Simulation summary

1. tetragonal AgCuAl2S4 [No. 82]: AFQMC on cohesion (with the RPA's size correction) atomisation energy per atom calculated with AFQMC 4.20 eV atom⁻¹, fraction of the cohesive energy due to electron correlation 38 %
2. GeBO3 [Cm]: AFQMC on cohesion (with the RPA's size correction) atomisation energy per atom calculated with AFQMC 5.68 eV atom⁻¹, fraction of the cohesive energy due to electron correlation 32 %